Compound	Symmetry	Case	Method	Remark	Formation energy from the elements [eV atom⁻¹]
TiLuSc$_{2}$O$_{6}$ (titanium lutetium scandium oxide)	R32, no. 155	-	SCAN	doubtful: it includes the strain energy of another functional's geometry	-3.49
Ag-Ni-Sn compound AgNiSn$_{2}$	P-3m1, no. 164	-	DFT (PBEsol)	doubtful: it includes the strain energy of another functional's geometry	-0.15
WZrSe$_{3}$Te	P3m1, no. 156	-	DFT (PBEsol)	doubtful: it includes the strain energy of another functional's geometry	-0.68
Ga$_{3}$AlP$_{3}$As	Amm2, no. 38	-	DFT (PBE)	-	-0.44
RuIr$_{3}$O$_{8}$ (ruthenium iridium oxide)	R-3, no. 148	-	vdW-DF2	-	-1.15
ordered AlSe$_{0.75}$S$_{0.25}$	P3m1, no. 156	-	PBE+D3	doubtful: it includes the strain energy of another functional's geometry	-0.76
Ga$_{4}$C (gallium carbide)	R-3m, no. 166	-	DFT (PBE)	-	0.42
ScPb$_{2}$SbO$_{6}$	P4/mmm, no. 123	-	optB88-vdW	doubtful: it includes the strain energy of another functional's geometry	-1.97
La$_{2}$CoRuO$_{6}$ (lanthanum cobalt ruthenium oxide)	P2$_{1}$/c, no. 14	-	PBE+U	-	-2.68
Pb4Te3Se	Pm-3m	-	RPBE	doubtful: it includes the strain energy of another functional's geometry	-0.39
CuPt-ordered InAs$_{0.5}$Sb$_{0.5}$	-	-	SevenNet-l3i5 (machine-learned potential)	-	-0.16
YGaO$_{3}$ (yttrium gallium oxide)	R32, no. 155	R32 ordered phase, 57% dissimilar pairs	RPBE	doubtful: it includes the strain energy of another functional's geometry	-2.51